ruthenium was studied in PBEsol (remark: doubtful), where its density of states within about 0.2 eV of the Fermi energy equals 0.771 states/eV per atom.
Within LDA, orthorhombic IrCu (space group Cmmm, #65) (in the CoCu lattice) is found to have a density of states within about 0.2 eV of the Fermi energy of 0.771 states/eV per atom and a mean Fermi velocity ⟨v$_{F}$⟩ of 4.868 10⁵ m/s.